Computed values

## HfSSe, freestanding sheet, biaxially strained in plane by +1.6%
HSE06@PBE results
electron affinity χ: 4.7 eV

## ordered In$_{0.75}$Ga$_{0.25}$Se, freestanding sheet
HSE06@PBE results
remark: doubtful
electron affinity χ: 4.3 eV

## gallium selenide, freestanding sheet
DFT-HSE06 results
electron affinity χ: 3.4 eV

## InScTe$_3$, freestanding sheet
DFT-HSE06 results
remark: doubtful
electron affinity χ: 3.5 eV

## ordered Ge$_{0.5}$Sn$_{0.5}$Se$_2$, freestanding sheet
DFT-PBE results
electron affinity χ: 5.2 eV

## Sn2CrMoTe6, sheet
DFT-PBE results
electron affinity χ: 4.8 eV

## ordered Sn$_{0.5}$Ge$_{0.5}$Te, freestanding sheet
PBE0@PBE results
electron affinity χ: 3.3 eV

## InSbSeTe$_2$, freestanding sheet, biaxially strained in plane by -1%
DFT-PBE results
remark: doubtful
electron affinity χ: 4.8 eV